Computed values

Q: What does mBEEF give for Y2PtAu [Fm-3m]?
A: The average DOS within approximately ±0.2 eV of the Fermi level is 0.612 states/eV per atom and the ⟨vF⟩ is 6.462 10⁵ m/s.

Task: estimate the PET-OMat-S+D3(BJ) (machine-learned potential) result for Cs2KInI4 [P2/m].
Answer: Hill shear modulus 5.17 GPa, E_Hill 13.47 GPa, Poisson's ratio from the Hill-averaged bulk and shear moduli 0.304, longitudinal sound speed in the polycrystalline material 2.163 km/s, transverse acoustic velocity vT in polycrystalline form 1.147 km/s and θD from the mean sound velocity 104.3 K